Computed values

compound, space group, case, method, remark, formation energy [eV per atom]
V₆ON₅, "I4/mmm, #139", -, SCAN, doubtful: it includes the strain energy of another functional's geometry, -1.0
SrCuTeO₆, "P3̄1m, #162", -, BEEF-vdW, -, -1.1
Sc₅GeS₄, "I4/m, #87", -, revTPSS, -, -1.8
Ta₃PdAu₂, "P4/mmm, #123", -, SOGGA11, -, -0.2
ZrCoSn, "P6̄2m, #189", -, PET-OMat-S (machine-learned potential), -, -0.5
Pb₇SnTe₈, "Fm3̄m, #225", -, MACE-MPA-0 (machine-learned potential), -, -0.4
Cu4Ge2Se3S3, Pm, -, LDA, doubtful: it includes the strain energy of another functional's geometry, -0.2
VSn₃Se₈, "P3̄m1, #164", -, r²SCAN+rVV10, doubtful: it includes the strain energy of another functional's geometry, -0.5
Pb₄Si₇C, "P3m1, #156", -, r2SCAN, -, 0.7
La₂Sc₃Ga₂N₇, "I4mm, #107", -, MS0, doubtful: it includes the strain energy of another functional's geometry, -1.1
Y2ScTiO6, R-3, -, PBEsol, -, -3.4
CdZn₂SSe₂, "Imm2, #44", -, LAK, doubtful: it includes the strain energy of another functional's geometry, -0.9
NbMo3S8, Imm2, -, HSE06+D3(BJ), doubtful: it includes the strain energy of another functional's geometry, -1.1
Zr6CSb, R-3, -, MACE-MPA-0 (machine-learned potential), -, -0.4
Cu₆Fe₂ZrS₈, "P4̄m2, #115", -, PBEsol, not the ground state, -0.5
CaFe₂BiO₆, "R3, #146", ferromagnetic, r2SCAN, -, -1.9
Au3Bi, Pmmn, -, r2SCAN, -, 0.0
La₄Pb₂O, "I4/mmm, #139", -, BEEF-vdW, doubtful: it includes the strain energy of another functional's geometry, -1.2
ordered Sr₀.₂₅Ca₀.₇₅Au, "P3m1, #156", -, HSE06, -, -0.5
BaCaSnBiO₆, "F4̄3m, #216", -, WC, doubtful: it includes the strain energy of another functional's geometry, -2.0
TiTa₂MoO₆, "R3, #146", -, LDA, doubtful: it includes the strain energy of another functional's geometry, -2.6
La₆InGe₂, "P6̄2m, #189", -, PET-OMat-S (machine-learned potential), -, -0.5
TiIr₅, "F4̄3m, #216", -, r2SCAN, -, 0.1
Sr3Zr2O7, I4/mmm, -, HSE06, -, -3.3